DFT results

1T-HfS<sub>2</sub> | GW (G0W0 from PBE) | calculated energy gap: 1.79 eV; vs observed: band gap 1.96 eV (indirect)